Computed values

With r2SCAN with HSE06 band edges, we obtain for a N<sub>i</sub> center in cubic Dy<sub>2</sub>O<sub>3</sub> (space group Ia-3) (μ<sub>i</sub> = μ<sub>i</sub>(pure element) for every species) (remark: a lower state may be missing; the guest's 4f shell is frozen; not checked against measurements) a formation energy with Fermi level in mid gap of 3.91 eV and a most stable charge with Fermi level in mid gap of 0.00 e. With rev-vdW-DF2 with HSE06 band edges, we obtain for a Cu<sub>i</sub> center in cubic BAs (space group F-43m) (μ<sub>i</sub> = μ<sub>i</sub>(pure element) for every species) (remark: a lower state may be missing; not checked against measurements) a formation energy with Fermi level in mid gap of 3.62 eV and a most stable charge with Fermi level in mid gap of 1 e. Calculations on a N<sub>S</sub> center in greenockite (CdS) (μ<sub>i</sub> = μ<sub>i</sub>(pure element) for every species) with rev-vdW-DF2 with HSE06 band edges (remark: not checked against measurements) yield a formation energy with Fermi level in mid gap of 3.31 eV and a most stable charge with Fermi level in mid gap of -1 e. Calculations on Ni on Si's site in GeSi3 (space group P-4m2) (an ordered alloy, on the 1c site with 4 Si neighbours at a mean 2.36 Å, with the pure elements as reservoirs) with rev-vdW-DF2 with HSE06 band edges (remark: not checked against measurements) yield a formation energy with Fermi level in mid gap of 1.29 eV and a most stable charge with Fermi level in mid gap of 0.00 e. Calculations on interstitial B in wurtzite AlN (space group P63mc) (with the pure elements as reservoirs) with HSE06 (remark: a lower state may be missing; not checked against measurements) yield a formation energy with Fermi level in mid gap of 5.27 eV, a most stable charge with Fermi level in mid gap of 1 e, a formation energy with Fermi level at valence band top (charge +3) of -2.46 eV, a formation energy with Fermi level at valence band top (charge +2) of -0.16 eV, a formation energy with Fermi level at valence band top (charge +1) of 2.48 eV and a formation energy with Fermi level at valence band top (charge 0) of 6.46 eV. With HSE06, we obtain for a Li<sub>Zr</sub> center in m-ZrO<sub>2</sub> (μ<sub>i</sub> = μ<sub>i</sub>(pure element) for every species) (remark: a hybrid suits this metal reservoir poorly; not checked against measurements) a formation energy with Fermi level in mid gap of 7.58 eV, a most stable charge with Fermi level in mid gap of -3 e, a formation energy with Fermi level at valence band top (charge +1) of 8.91 eV, a formation energy with Fermi level at valence band top (charge -1) of 12.14 eV and a formation energy with Fermi level at valence band top (charge -3) of 15.48 eV. With r2SCAN with HSE06 band edges, we obtain for Ge on B's site in BN (space group F-43m) (with the pure elements as reservoirs) (remark: not converged with the cell's size; not checked against measurements) a formation energy with Fermi level in mid gap of 6.21 eV and a most stable charge with Fermi level in mid gap of 1 e. With rev-vdW-DF2 with HSE06 band edges, we obtain for an Ag<sub>W</sub> center in 2H-WSe<sub>2</sub> (space group P6<sub>3</sub>/mmc) (μ<sub>i</sub> = μ<sub>i</sub>(pure element) for every species) (remark: a lower state may be missing; not checked against measurements) a formation energy with Fermi level in mid gap of 5.04 eV and a most stable charge with Fermi level in mid gap of -1 e.